Crystal  Symmetry  System  Theory  Remark  Result
WC-type NV  P-6m2, No. 187  +1% strain applied along the [1-100] axis  WC  doubtful  DOS near EF (about ±0.2 eV) 0.149 states/eV per atom
Ag2ZnTiO4  P-3m1  -  PBEsol  -  DOS near EF (about ±0.2 eV) 0.702 states/eV per atom; degree of spin polarisation around EF 28.41 %; largest local spin magnetic moment μ_spin 0.424 μB